{"formula": "one Sc_N substitutional defect at 2.1 Å depth under the TiN(100) surface", "case": "Sc relaxes off the site", "xc": "RPBE on rescaled rev-vdW-DF2 geometries", "remark": "the same calculation in rev-vdW-DF2 missed its lab check on pure metals; run without spin, though it may be magnetic; metastable, as a structure with a displaced host atom lies over 1 eV lower", "Sc-for-N substitution energy vs. solid Sc (Sc source) and NH₃(g) less 3/2 H₂ (N sink) [eV]": 9.72, "energy change on moving the impurity to this site from an equivalent site 4.3 Å below the surface [eV]": 0.43}